First-principles data

| Crystal | Theory | Remark | Reaction enthalpy at 298 K [kJ/mol] |
|---|---|---|---|
| the gas-phase protolysis PtCl2(CO)2 + CH3OH → Pt(CH3O)Cl(CO)2 + HCl | PW6B95-D3(BJ)//ωB97X-D3(BJ) | the same calculation in ωB97M-V missed its lab check on transition metals' reaction enthalpies | 74.3 |